AlTa₁₁N₁₂ (R32) was studied in LDA, where its formation energy from the elements equals -1.4 eV/atom.
LuCoAl (Amm2) was studied in r2SCAN, where its lowest formation energy of an A_B + B_A antisite defect pair equals -0.06 eV.